Simulation summary

BiPaO4 in I41/amd by r2SCAN+rVV10 → G-modulus 68 GPa, Young's modulus E 182 GPa
rhombohedral Cs3AuSe2 in R-3c, rhombohedral by PBE → density 4.53 g/cm3, formation energy ΔE_cp relative to the most competing phases -62 meV per atom, cohesion energy 2.74 eV/atom